First-principles data

crystal & symmetry & method & root mean square Fermi velocity [10⁵ m/s] \\
\hline
SmPtSi & I41md & r2SCAN & 4.44 \\
Pt$_5$InSi & P4/mmm, no. 123 & r2SCAN & 5.51 \\